tetragonal HfAlS in P4/nmm, #129 (in the HfGaS lattice) was studied in HSEsol+SOC, where its calculated band gap equals 0.0 eV.
Within DFT (LDA), monoclinic Ta3NbCN3 in Pm, #6 is found to have a calculated band gap of 0.0 eV.
cubic BaSrMg in F-43m, #216 was studied in rev-vdW-DF2, where its calculated band gap equals 0.0 eV.
Within DFT-HSE06, rhombohedral KLuO2 in R-3m, #166 is found to have a calculated band gap of 5.4 eV.